DFT results

1. tetragonal SiTa2 in I4/mcm, no. 140: PBEsol (remark: not checked against measurements) combined area of the spin-up and spin-down Fermi surfaces 17.8 Å⁻², average Fermi velocity 4.18 ×10⁵ m/s, N(EF) 0.494 states/(eV atom)
2. 4H-SiC in P63mc, interstitial Mo, net spin 2 μB at charge +2 and 1 μB at charge +1: DD-r²SCAN (remark: the spin is unsure) E(+1/+2) - E_VBM 1.02 eV, E_CBM - E(+1/+2) 2.49 eV
3. hexagonal AlN in P63mc, no. 186, Mg on Al's site at the threading mixed (a+c) dislocation, b = (1/3)⟨11-23⟩, u = [0001], gliding on (1-100), lowest-energy core of those found, linear defect density 1/(10.0 Å): r2SCAN nearest-neighbour distance of Mg in the bulk, charge state -1 2.02 Å, Löwdin charge of Mg in the bulk, charge state -1 1.65 e
4. bond scission of adsorbed CH2CH2CHC that gives CHCH2CHC* and H* on iridium (211): harmonic transition-state theory on RPBE//rev-vdW-DF2 log₁₀ of the forward rate constant kf (s⁻¹) at 200 °C 10.3, log₁₀ of the forward rate constant kf (s⁻¹) at 300 °C 10.8, log₁₀ of the forward rate constant kf (s⁻¹) at 400 °C 11.1, log₁₀(k_−1/s⁻¹), reverse step, per site with θ = 1 for each reacting adsorbate, T = 300 °C 7.7
5. the aqueous equilibrium [Ga(H2O)6]³⁺ + NO3⁻ ⇌ [Ga(NO3)(H2O)5]²⁺ + H2O, ligand, in any protonation state: nitrate: ωB97M-V/SMD//B3LYP-D4 with no outer waters (remark: this method missed its lab check; the method's mean absolute error on like measurements is 8.1 log units) binding constant expressed as log10 K at 25 °C 2.7, standard Gibbs free energy of reaction at 25 °C -15.5 kJ/mol
6. an isolated pair of neutral Cd and Au atoms, lowest electronic state found, classical scattering by the repulsive part of the potential, by centre-of-mass energy: scalar-relativistic PBE0 (remark: not checked against measurements) cross section for momentum transfer at an energy of 100 eV 5.73 Å², cross section for momentum transfer at an energy of 300 eV 3.74 Å², cross section for momentum transfer at an energy of 1000 eV 2.14 Å², cross section for momentum transfer at an energy of 3000 eV 1.21 Å²
7. amorphous SiO2 with 4.1 OH per nm², inhibitor layer of 1-hexene (bound by BuCHCH2 + H* → C6H13*), 1.45 nm² cell: r²SCAN+rVV10 (remark: this method missed its lab check on layers' densities and losses; one patch of a glass that a learned potential made; the slab has a lower form; this layer may not form) saturation packing density, limited by available sites or by a loss of over 0.6 eV in energy gain relative to the first molecule 3.4 molecules per nm²
8. single Rh atom on S-deficient freestanding monolayer 1T-ZrS2, with a closest pair of S atoms removed from the top and bottom surfaces: HSE06+rVV10 on r²SCAN+rVV10 geometries (remark: the same calculation in r2SCAN+rVV10 missed its lab check; the empty opening is metastable) binding strength at the deepest site, measured from the isolated atom (positive if bound) 5.70 eV, transition-state energy for penetration relative to the free atom -4.47 eV, ΔE_min (ref. adatom on pristine sheet) -1.48 eV, energy at the top of the pass-through path measured from the adatom state on the pristine monolayer -0.26 eV
9. substitutional Cl at the O site in low-density amorphous InGaZnO4 (ρ = 4.75 g/cm³), where the removed O had bonds to Ga (1.88 Å), In (2.10 and 2.22 Å) and Zn (2.48 Å): DD-PBE0 (remark: a learned potential made the glass; not checked against measurements; one site in one model; may include the glass's own relaxation; includes a lasting rearrangement of the glass) E_CBM - E(-1/+1) 0.53 eV
10. amorphous In-Ga-Zn oxide (In:Ga:Zn = 3:1:2), 11 non-hydroxyl O atoms (those within 4 Å of the defect) at interstitial H (charge -1; as a hydroxyl; nearest metals Zn at 2.2 Å, In at 2.5 Å, In at 2.7 Å, Ga at 3.3 Å and Ga at 3.3 Å): r2SCAN (remark: not checked against measurements; a learned potential made the glass; the structure isn't a minimum in HSE06; it may ionize in a larger cell; metals trap two of the electrons, and in HSE06 such forms are almost never as stable as charge +1; includes a lasting rearrangement of the glass; without the cell's charged background, about 0.2 eV higher per unit of positive charge) mean O 1s ΔBE (initial state, same atoms, defective minus defect-free) 0.27 eV
11. two-atom system of uncharged Zr and Rh in free space, ΔE = E_pair − ΣE_atom, lowest electronic state identified: scalar-relativistic Hartree-Fock (remark: not checked against measurements) energy relative to the separated atoms at R = 0.3 Å 10702.0 eV, energy relative to the separated atoms at R = 0.35 Å 7302.1 eV, energy relative to the separated atoms at R = 0.4 Å 5159.2 eV, energy relative to the separated atoms at R = 0.45 Å 3620.8 eV, energy relative to the separated atoms at R = 0.5 Å 2616.4 eV, energy relative to the separated atoms at R = 0.6 Å 1481.1 eV
12. the 180° domain wall on (10-10) in wurtzite Al0.833Lu0.167N, the zigzag inversion boundary IDB*, one random arrangement of 216 sites: r²SCAN on r²SCAN+rVV10 geometries (remark: not checked against measurements) areal energy density of the domain wall 196 mJ/m², mean domain-wall motion barrier (rigid planar wall, one step) 489 mJ/m²